## bare amorphous InGaZnO4, reaction AlMe2* → AlMe* + Me* (further dissociation; following AlMe3 → AlMe2* + Me*; the grafted Al is bonded to two O of the surface), 1.16 nm² surface cell
transition-state theory on rev-vdW-DF2//r²SCAN+rVV10 results
remark: not checked against measurements; one patch of a glass that a learned potential made
log10 of the rate constant of crossing the barrier in s⁻¹ (100 °C): 8.8
log10 of the rate constant of crossing the barrier in s⁻¹ (200 °C): 9.6
log10 of the rate constant of crossing the barrier in s⁻¹ (300 °C): 10.2
log10 of the rate constant of crossing the barrier in s⁻¹ (400 °C): 10.6